First-principles data

crystal & space group & case & functional & strain energy [meV atom⁻¹] & direction-averaged in-plane stress σ_ip (positive for tension) [GPa] \\
\hline
Ta2Ir5Co & Amm2 & -1% biaxial strain in the (001) plane & PET-OMat-S (machine-learned potential) & 5.381 & -5.862 \\